{"formula": "LaBiS3", "sg": "P2_1/m", "xc": "r2SCAN+rVV10", "vibrational free energy (50 K) [meV/atom]": 29, "vibrational free energy (100 K) [meV/atom]": 24, "vibrational free energy (200 K) [meV/atom]": 3, "vibrational free energy (298 K) [meV/atom]": -29, "vibrational free energy (600 K) [meV/atom]": -170, "vibrational free energy (1000 K) [meV/atom]": -417}